Computed values

Al2InAs3 in No. 31, (100) facet, 8.2 Å slab; DFT (PBEsol); surface energy 0.7 J/m2
Zr2PbC in P63/mmc, (11-20) surface, 8.4 Å film; r2SCAN meta-GGA; surface energy 1.8 J/m2
Cu5Ni6Ta in No. 10, (001) facet, 12.2 Å slab; HSE06 hybrid DFT (remark: doubtful: it includes the strain energy of another functional's geometry); surface energy 1.6 J/m2
CoPtNi3 in R3m, (11-20) surface, 6.4 Å film; DFT-LDA (remark: doubtful: it includes the strain energy of another functional's geometry); surface energy 3.0 J/m2
L12 TaIr3 in Pm-3m, (311) surface, 7.0 Å film; r2SCAN+SOC; surface energy 3.6 J/m2
TaB in Cmcm, (100) surface, 6.5 Å film; r2SCAN meta-GGA; surface energy 4.3 J/m2
CuPdHf in No. 107, (100) facet, 8.4 Å slab; HSE06 hybrid DFT (remark: doubtful: it includes the strain energy of another functional's geometry); surface energy 2.3 J/m2
NiCoMo2 in No. 139, (100) facet, 3.7 Å slab; DFT-LDA (remark: doubtful: it includes the strain energy of another functional's geometry); surface energy 2.9 J/m2